When the point defect Ti_{Y} in AlB2-type yttrium diboride in P6/mmm, No. 191 (on 1 of 8 sublattice sites) is calculated with rev-vdW-DF2 (remark: doubtful: it includes the strain energy of another functional's geometry), the ΔE_sub is -0.41 eV.

When a Ti6In2O(111) slab in Fm-3m, No. 225 (14.3 Å thick) is calculated with HISS, the computed E_g is 0.00 eV.

We ran SCAN on a KO3I(010) slab in P2_1/m, No. 11 (12.7 Å thick) and found that its ionization potential (IP) is 6.39 eV.

When Si substituting for Ga (next to 8 Ga and 4 Hf) in Mg2HfGa5 in C2/m (1 in 20) is calculated with PET-OMAD-S (machine-learned potential), the ΔE_sub is 0.15 eV.

We ran DFT (PBEsol) on the point defect Sn_{Sb} (site 2 of 2) in ordered GaP0.5Sb0.5 in P3m1, No. 156 (on 1 of 8 sublattice sites) and found that its computed energy of the lowest unoccupied state relative to the highest occupied state is 0.000 eV.

We ran DFT (PBEsol) on the point defect v_{F}^{×} (site 1 of 3) in RbBeF3 in P2_12_12_1, No. 19 (40 atoms per supercell) and found that its total spin magnetic moment of the cell is 1 μ_B and its largest single-site spin moment (m_max) is 0.050 μ_B.

We ran DFT (r2SCAN) on Ag3Te in Pm-3m, No. 221 and found that its mean atomic volume is 20.1 A^3/atom.

When the point defect O_{i}^{×} in SrAuAs in P-6m2, No. 187 (supercell size: 36 atoms, reference: pure elements) is calculated with SevenNet-0 (machine-learned potential), the ΔE_f is -2.04 eV.

When W substituting for Bi in Cu3BiSe4 in I-42m (1 in 4) is calculated with DFT (r2SCAN), the lattice constant a is 5.665 Å, the c-axis length is 11.43 Å, the average nearest-neighbor distance at the 4-coordinate dopant site is 2.374 Å and the ΔV_atom/V_atom is -1.855 %.

We ran DFT (r2SCAN) on MgPtCuIn in F-43m, No. 216 and found that its lattice constant a is 6.378 Å.

When Co7NiSiGe3 in Pm is calculated with DFT (r2SCAN), the lattice constant a is 4.959 Å, the b-axis lattice constant is 3.792 Å and the c-axis length is 7.119 Å.

We ran PET-OMAD-S (machine-learned potential) on a vanadium dopant on a Ta site in Ti3TaIn2 in P4/mmm, No. 123 (on 1 of 4 sublattice sites) and found that its ΔE_sub is 0.05 eV.

We ran r2SCAN0 on the point defect Ga_{Ag} (site 1 of 2) in Ag3AsS4 (silver tetrathioarsenate) in Pmn2_1, No. 31 (on 1 of 12 sublattice sites) and found that its computed largest energy gap near the Fermi level is 2.457 eV and its computed energy of the lowest unoccupied state relative to the highest occupied state is 2.457 eV.

We ran AM05 on the point defect v_{Au}^{×} (10-fold site) in Au6Cu in P4/mmm, No. 123 (28 atoms per supercell) and found that its D(E) averaged from about 0.4 eV below to about 0.4 eV above E_F is 0.286 states/eV per atom.

When a KLi2AcBi2(11-20) slab in P-3m1, No. 164 (7.3 Å thick) is calculated with DFT (r2SCAN), the surface energy per unit area is 0.63 J/m2.

We ran DFT (r2SCAN) on the (101) surface of Y2ScCu3 in P4/mmm (12.7 Å film) and found that its ⟨d_NN⟩ is 2.790 Å, its height difference between the highest and lowest nuclei in the film is 11.64 Å and its shortest interatomic distance is 2.702 Å.